First-principles data

Q: What does r²SCAN on HSE06 geometries give for an Os substitutional on Al in α-aluminum oxide [R-3c] (charge 0, spin 1/2, about C3 symmetry, nucleus: O with 4 Al at 1.84 to 1.98 Å, 3.85 Å from the atom with the most spin, mean of 3 alike) (remark: in a test radical the isotropic part was over 25% off the all-electron value)?
A: The isotropic ¹⁷O HFCC is -1.70 MHz and the ¹⁷O anisotropic hfi parameter (A∥ − a)/2 is -0.43 MHz.

Task: estimate the r²SCAN on HSE06 geometries result for an Al–W defect pair (Al_Hf–W_Hf) in m-hafnia (charge -1, spin 1, about C1 symmetry, nucleus: O with 2 Hf at 2.04 to 2.11 Å and 1 W at 2.08 Å, 2.08 Å from the atom with the most spin) (remark: in a test radical the isotropic part was over 25% off the all-electron value).
Answer: isotropic ¹⁷O HFCC -2.65 MHz and ¹⁷O anisotropic hfi parameter (A∥ − a)/2 -2.86 MHz